Formula, Symmetry, Functional, Result
Cm(NO3)(OH)2, P21, r²SCAN+rVV10, "b-axis hole mass mh,b 11 mₑ; hole effective mass along the a axis 25 mₑ"
RhAsTe, Pca21, r²SCAN, "b-axis hole mass mh,b 0.28 mₑ; hole effective mass along the a axis 0.29 mₑ; effective mass of holes in the c direction 0.47 mₑ"
Tl2MnI2Br2, C2/m, r²SCAN+U+rVV10, "b-axis hole mass mh,b 0.68 mₑ; hole effective mass at 8 degrees from the direction perpendicular to the ab plane 0.76 mₑ; valence-band hole effective mass at an angle of 8° to a 0.94 mₑ"
C₁₈H₁₈Eu₂N₂O₂₂, "P1̄, No. 2", r²SCAN+rVV10, effective mass of holes at an angle of 3° to [11̄0] 3.4 mₑ; m*h (∥ [110]) 32 mₑ
USc₃S₆, "P2₁/m, No. 11", r²SCAN, "b-axis hole mass mh,b 2.9 mₑ; hole effective mass at 10 degrees from the direction perpendicular to the ab plane 3.6 mₑ; valence-band hole effective mass at an angle of 10° to a 8.5 mₑ"
HfHg₃O₂F₆, "R3̄m, No. 166", r²SCAN+rVV10, in-plane (ab) hole effective mass 1.7 mₑ
Cu2CrSe4, P-42m, r²SCAN+rVV10, in-plane (ab) hole effective mass 0.47 mₑ; effective mass of holes in the c direction 32 mₑ
NaCuZr2Se5, Cmcm, r²SCAN, "hole effective mass along the a axis 0.20 mₑ; effective mass of holes in the c direction 0.68 mₑ; b-axis hole mass mh,b 9.7 mₑ"
BaMn₂O₉P₂, "C2, No. 5", r²SCAN+U, "hole effective mass along the a axis 3.7 mₑ; b-axis hole mass mh,b 14 mₑ"
AlGaMgSe₄, "I4̄, No. 82", r²SCAN+rVV10, in-plane (ab) hole effective mass 1.3 mₑ; effective mass of holes in the c direction 1.1 mₑ
NaSn4(PO4)3, R3c, r²SCAN, in-plane (ab) hole effective mass 5.8 mₑ; effective mass of holes in the c direction 7.9 mₑ
Mo₄LaRb₅O₁₆, "P2/m, No. 10", r²SCAN, "hole effective mass along the a axis 5.9 mₑ; b-axis hole mass mh,b 13 mₑ"